Calculated properties

1. ordered Ge0.375Si0.625 in P3m1, Ga_Si (site 3 of 5), substitution level 1/20: PET-OMat-S (machine-learned potential) substitutional energy 0.29 eV
2. Ba2SnTiO6 in Fm-3m, Ta_Sn, substitution level 1/4: DFT-r2SCAN substitutional energy -3.67 eV
3. InGaPAs in R3m, S_P, substitution level 1/7: PBEsol+D3(BJ) (remark: doubtful: it includes the strain energy of another functional's geometry) substitutional energy -0.06 eV
4. half-Heusler TiNiSn in F-43m, Zr_Ti, substitution level 1/8: PET-OMat-S (machine-learned potential) substitutional energy -0.30 eV